Calculated properties

rev-vdW-DF2//r²SCAN+rVV10 predicts that the reaction SiH2Cl2(g) → SiH2Cl* + Cl* (dissociative adsorption) at the two atoms of one dimer (bare Ge and bare Ge) on otherwise H-terminated Si<sub>0.75</sub>Ge<sub>0.25</sub>(001)-(2×1), coherently strained to Si (−1.0% strain) (2.36 nm² supercell) (remark: r2SCAN+rVV10 missed its lab check on barriers; one random arrangement of the alloy) has an activation energy with respect to the adsorbed reactant of 0.43 eV, a TS energy vs. separated reactants of 0.04 eV, a reverse reaction barrier of 1.42 eV and an overall kinetic barrier (largest cumulative energy climb between any state and a later one) of 0.43 eV.
r2SCAN gives interstitial H near the interface of SiO2 on the polar faces of GaN (2.2 Å into the GaN from interface 2, the N face, (000-1), of GaN against SiO2, bonded to 1 N at charge +1, bonded to 3 Ga at charge -1) (remark: one site in one model; shallow levels aren't counted) a charge state with the lowest formation energy at every Fermi level in the GaN gap of 1 e.
r²SCAN+rVV10 predicts that Ga adatom on free-standing graphene with a divacancy having 4 edge C atoms substituted by O (at its landing site) (remark: this method missed its lab check) has a perpendicular distance from the mid-plane of the sheet of 1.50 Å.
optB88-vdW//rev-vdW-DF2 predicts that MoO(CH3) adsorbed on Mo(110) (remark: the same calculation in rev-vdW-DF2 missed its lab check) has a formation energy (reference phases: Mo(s), CH<sub>4</sub>(g), H<sub>2</sub>O(g), H<sub>2</sub>(g)) of -0.66 eV.